When the Sb_Zn defect in wurtzite ZnO (spin magnetic moments of 0 and 1 μB in charge states +3 and +2, respectively, metastable in charge state +3) is calculated with HISS (remark: one charge is never the lowest (negative U); such values missed their lab check), the vertical photoionisation energy for electron release from charge state +2 is 2.68 eV and the vertical emission energy for recombination of a valence band hole with the defect in charge state +2 is 0.78 eV.